Computed values

a (100)-oriented H1 La1 S1 surface (#129) (12.2 Å slab) was studied in HSE06@PBE, where its calculated E_gap equals 1.70 eV.

Within PBEsol, tin on the aluminum site in Al1 O4 Sc1 Zn1 (#160) (sublattice concentration 1/4) is found to have a length of lattice vector a of 3.274 Å, a c-axis lattice parameter of 25.55 Å, an avg. dopant–NN distance (5 neighbors) of 2.084 Å and an atomic volume change ΔΩ/Ω0 of 4.635 %.

C1 N2 Ta3 (#40) was studied in PBE, where its DOS near EF (about ±0.4 eV) equals 0.225 states/eV per atom.

As measured, CsCl (Pm-3m) has an ionisation energy of 7.71 eV (photoelectric threshold). Within PBE, the (110) surface of CsCl (Pm-3m) (8.4 Å film) is found to have a valence band maximum below the vacuum level of 5.40 eV.